Calculated properties

With r2SCAN on r2SCAN+rVV10 geometries, we obtain for a C atom (in C2H5; bonded to 3 H and C) of the adsorbed product of the step ZnEt* → Zn* + Et* (earlier: ZnEt2 dissociates at its bond to Et) on bare Co(0001) (coverage 1.19 per nm²) (remark: the product may have lower forms) a Bader atomic charge q(C) in the electronic ground state of -0.02 e, a Bader charge of C with the core hole (hole charge included) of -1.11 e and a Bader electrons gained by the adsorbate upon core-hole creation (overestimates the charge transfer) of 0.59.
Calculations on cyclo[CH₂CH₂CH₂CHCH]* → cyclo[CH₂CH₂CHCHCH]* + H* on Al/Ru-terminated RuAl(110) with harmonic transition-state theory on optB88-vdW//rev-vdW-DF2 (remark: the same calculation in rev-vdW-DF2 missed its lab check on barriers) yield a base-10 logarithm of the forward reaction rate constant in s⁻¹ at 200 °C of 10.0, a base-10 logarithm of the forward reaction rate constant in s⁻¹ at 300 °C of 10.6, a base-10 logarithm of the forward reaction rate constant in s⁻¹ at 400 °C of 11.0, a log10(k_rev/s⁻¹) at 300 °C, per site at unit coverages of 8.0 and a log10 of the reactive uptake coefficient per gas-surface collision at T = 300 °C of 0.0.